Simulation summary

Task: estimate the r2SCAN meta-GGA result for B on Si's site next to a vacancy of O in Si2N2O in Cmc21 (charge +1) (remark: such values missed their lab check; the frozen core may make Si's shifts 10 to 20% too large).
Answer: initial-state shift in Si 2p core-electron binding energy (ΔCEBE) from its perfect-crystal value, for a single atom 2.9 Å from the defect center 0.52 eV, silicon 2p initial-state core-level shift (CLS) in binding energy with respect to the pristine crystal, for the one atom with the lower value among 2 inequivalent types 3.0 Å from the center of the defect 0.43 eV, Si 2p BE shift vs. defect-free bulk in the initial-state approximation (single atom 3.0 Å from the defect centre, higher-valued of 2 environments at this distance) 0.49 eV, initial-state shift in Si 2p core-electron binding energy (ΔCEBE) from its perfect-crystal value, for a single atom 3.1 Å from the defect center 0.45 eV, silicon 2p initial-state core-level shift (CLS) in binding energy with respect to the pristine crystal, for the one atom with the lower value among 2 inequivalent types 3.2 Å from the center of the defect 0.34 eV and Si 2p BE shift vs. defect-free bulk in the initial-state approximation (single atom 3.2 Å from the defect centre, higher-valued of 2 environments at this distance) 1.41 eV

Q: What does r2SCAN+rVV10//rev-vdW-DF2 give for the reaction SiF* + H* → HF* + Si* on Ir(211) (remark: the same calculation in rev-vdW-DF2 missed its lab check)?
A: The activation energy relative to the separately adsorbed reactants is 2.47 eV.

Q: What does rev-vdW-DF2 give for a single Cu_Mo defect on a site 2.3 Å under the stepped (321) surface of Mo (remark: this method missed its lab check on pure metals)?
A: The substitution energy of Cu for Mo relative to bulk Cu and bulk Mo is 1.21 eV and the energy of the impurity at this site relative to the same kind of site 4.0 Å deep (negative means more stable here) is 0.13 eV.

Q: What does PBE0-D3(BJ)//ωB97X-D3(BJ) give for dissociative electron ionisation of an isolated GeHI molecule into GeH⁺, atomic iodine and 2 outgoing electrons (remark: not checked against measurements)?
A: The thermodynamic threshold energy at 0 K is 10.72 eV.